compound  symmetry  case  theory  remark  result
SiHI3(ads) → SiI3(ads) + H(ads) on Si-terminated Mo5Si3(110)  -  -  harmonic transition-state theory on rev-vdW-DF2  this method missed its lab check on barriers; it probably has a faster way to split; DFT didn't follow the whole path  log10(k_f/s⁻¹) at 200 °C 9.0; log10(k_f/s⁻¹) at 300 °C 9.6; log10(k_f/s⁻¹) at 400 °C 10.0; log10 of the reverse rate constant in s⁻¹ at 300 °C, per site at unit coverages -4.7; log10 of the probability of reaction per surface impingement from the gas at 300 °C -0.5
(111) surface of silicon with every outermost atom terminated by a single hydrogen atom  -  etch step (*Si)SiI3 + HF(g) → *SiH + SiI3F(g) (HF breaking the last Si-Si back bond), simulation box with 1.15 nm² in-plane area  RPBE//r2SCAN+rVV10  not checked against measurements  binding energy of the reactant to the surface (negative if bound) -0.05 eV; net energy change from isolated reactants to isolated products -1.58 eV; relative energy of the adsorbed product state (separated reactants = 0) -1.39 eV; desorption energy of the gas-phase product -0.18 eV
amorphous indium zinc oxide with an atomic In:Zn ratio of 5:1  -  O atom (bonded to 4 In; 3.00 Å from the defect) at interstitial H (charge -1; as H on metal; nearest metals In at 1.9 Å, In at 1.9 Å, In at 3.1 Å, In at 3.3 Å and Zn at 3.4 Å)  HSE06 on r2SCAN geometries  such values missed their lab check; a learned potential made the glass; usually not the lowest form at this charge  oxygen-17 quadrupolar coupling C_Q 1.86 MHz
bare Ir(111)  -  ordered monolayer of the amine C18H39N (R-NH2 → RNH2*, R = octadecyl), 5.24 molecules per nm², 1 per cell  rev-vdW-DF2  this kind of calculation missed its lab check; such changes were mostly too negative  work function shift ΔΦ on coating -3.67 eV
gas-phase oxidative addition NbHCp2 + H2O → NbH2Cp2(OH)  -  -  ωB97X-D3(BJ)  -  S(TS) − S(separated reactants) at 298 K and 1 bar on the singlet spin surface -165.3 J/(mol K); zero-point energy of the singlet transition state relative to the separated reactants 2.2 kJ mol⁻¹
a free-standing (111) film of 5 cation layers cut from cubic (fluorite, Fm-3m) CeO2  -  with 3 HCl taken up on each face per 51 Å² cell  r2SCAN+rVV10  not checked against measurements  relative change in interlayer spacing from the bulk value for cation layers 1 and 2 (layer 1 at the surface, mean of the two faces) 0.0 %; relative change in interlayer spacing from the bulk value for cation layers 2 and 3 (layer 1 at the surface, mean of the two faces) 0.0 %
HfO2:(Sr,Mo) in the polar Pca2₁ phase, on 6.25% and 6.25% of cation sites respectively  -  stress-free, Hf28Sr2Mo2O64 SQS supercell, one configuration  r2SCAN+rVV10  -  average Bader charge of Sr 1.59 e; average Bader charge of Hf 2.73 e; average Bader charge of Mo 2.84 e; average Bader charge of O -1.33 e
the gas-phase ion-pair formation e⁻ + WFCl4 → WFCl3⁺ + Cl⁻ + e⁻  -  -  CCSD(T)//ωB97X-D3(BJ)  not checked against measurements  thermochemical threshold at 0 K 7.71 eV
Nb4N3  I4/mmm  Ag migration by the vacancy mechanism, on Nb's site, paired with a vacancy of Nb  RPBE on r2SCAN geometries  not checked against measurements; activation energies built on it missed their lab check  E_m in the (001) plane 3.44 eV; upper bound on the migration barrier for three-dimensional diffusion 4.19 eV; maximum saddle-point energy of the dopant-moving jumps, with the lowest dopant–vacancy pair as zero 1.82 eV
amorphous In-Ga-Zn-O (In:Ga:Zn = 3:1:1)  -  O atom (bonded to 2 In and 1 Ga; 2.94 Å from the defect) at an O vacancy holding one H (charge +1; as H on metal; the missing O was bonded to 3 In and 1 Zn; nearest metals In at 2.1 Å, In at 2.2 Å, Zn at 2.6 Å, In at 2.7 Å and Zn at 2.9 Å)  HSE06 on r2SCAN geometries  such values missed their lab check; a learned potential made the glass; the sign means little, as η is near 1  oxygen-17 quadrupolar coupling C_Q -3.83 MHz
amorphous In-Zn oxide (In:Zn = 1:5)  -  O atom (bonded to 1 In and 3 Zn; 3.22 Å from the defect) at an O vacancy (charge 0; the missing O was bonded to 1 In and 3 Zn; nearest metals Zn at 1.7 Å, Zn at 1.7 Å, Zn at 1.7 Å, In at 2.5 Å and In at 3.4 Å)  HSE06 on r2SCAN geometries  such values missed their lab check; a learned potential made the glass  oxygen-17 quadrupolar coupling C_Q 4.25 MHz
Ti diffusion in bulk Cu  -  -  PBEsol  the same calculation in r2SCAN missed its lab check  energy of substitutional Ti above the most favourable Ti configuration there 0.00 eV; energy of the Ti_Cu–V_Cu pair relative to the most stable Ti state there 1.23 eV
the reaction Al(CH3CH(CH2)CH3)(acac)* → Al(acac)* + CH3CH(CH2)CH3* on Al-terminated NiAl(100)  -  acac: acetylacetonate  RPBE//rev-vdW-DF2  -  energy barrier for the surface reaction from the adsorbed initial state 1.72 eV
the transition state for diffusion of C into the ferromagnetic Ni(111) surface  -  2.1 C atoms/nm², between its most stable site up to 2.15 Å deep and that 2.15 to 4.3 Å deep  rev-vdW-DF2  -  max. host atom displacement 0.27 Å; host-lattice strain energy 1.21 eV
zinc blende AlN with Ca on 4.17% of the cation sites and Ge on 4.17% of the cation sites  -  stress-free, one quasi-random Al44Ca2Ge2N48 cell  r2SCAN+rVV10  -  cell volume divided by the number of cation sites 21.33 Å^3
the gas-phase dissociative electron attachment e⁻ + V(tBu)Cl3 → V(tBu)Cl2 + Cl⁻  -  -  B2GP-PLYP-D3(BJ)//ωB97X-D3(BJ)  not checked against measurements; spin-contaminated  thermochemical threshold at 0 K -0.21 eV